First-principles data

Ti₃Nb₂C₅ (space group #12), (100) surface, t_film = 13.3 Å by v2-sregTM => density of states within about 0.2 eV of the Fermi level 0.319 states/eV per atom
Mo₂Ti, (110) film, thickness: approx. 11 Å by HSE12s+SOC => theoretical band gap 0.00 eV
Zr4Se2TeS5 (space group Cm) by vdW-DF-cx => electron effective mass 0.55 electron masses
Bi₂Ba₂Se₅ (space group #164) by DD-RSH-CAM => theoretical widest gap near the Fermi level 1.133 eV, theoretical gap between filled and empty levels 1.133 eV
Al₄Co₆MoTi (space group #139) by PET-OMat-S (machine-learned potential) => shear modulus (Hill average) 93.51 GPa, Young's modulus (Hill average) 239.8 GPa, highest zone-centre vibration of the computed cell 395.4 cm⁻¹, energy of mixing from MoCo3Al2 and TiCo3Al2 in the P4/mmm structure 25.49 meV/atom, Poisson's ratio (Hill average) 0.282, longitudinal speed of sound in a polycrystal 6.667 km/s
SnNbHf (space group #139), (001) surface, t_film = 15.2 Å by PBEsol => density of states within about 0.2 eV of the Fermi level 0.525 states/eV per atom
CdPb₂S₂Se (space group #139) by r2SCAN+rVV10 => theoretical widest gap near the Fermi level 0.259 eV, theoretical gap between filled and empty levels 0.259 eV
Ga₁₂K₁₁CsH₁₂ (space group #1), dopants on mutually distant sites by r²SCAN => theoretical gap between filled and empty levels 0.000 eV
Sr₄Sb₂O (space group #107) by MS2 (remark: doubtful: it includes the strain energy of another functional's geometry) => formation energy -1.65 eV per atom
AgPdCa (space group #74) by PBEsol => elastic Debye temperature 281.3 K
NiTaP (space group #62), (100) surface, t_film = 12.1 Å by PBEsol => surface energy 2.76 J/m²
InSc₃Y₄N₈ (space group #44), hafnium-for-yttrium substitution (site 4 of 4), substitution level 1/8 by AM05 (remark: doubtful: it includes the strain energy of another functional's geometry) => substitution energy -0.79 eV
Mo3S3Se2Te (space group P1), neutral O interstitial, 36-atom cell by r2SCAN+rVV10 => theoretical widest gap near the Fermi level 0.940 eV, theoretical gap between filled and empty levels 0.940 eV
Y3Sc3RhPbSi (space group P-6) by r²SCAN => formation energy -0.69 eV per atom
Fr₃As (space group #194), neutral oxygen in an interstitial position, pure-element reservoirs, 24-atom supercell by r²SCAN => formation energy -1.73 eV
GeSi₃ (space group #115), tin-for-silicon substitution (site 3 of 4), substitution level 1/24 by LDA (remark: doubtful: it includes the strain energy of another functional's geometry) => substitution energy 0.50 eV